Computed values

At the r²SCAN level, monoclinic Rb4SnGe3Sb2Bi2 (Cm) shows a volume of 36.5 Å³ per atom.